Computed values

r2SCAN+rVV10 gives Ga2CrS4 (P-1) a bulk modulus of 41 GPa. r²SCAN gives Pb$_{2}$PtO$_{6}$ (Pnnm, No. 58) a bulk modulus of 105 GPa.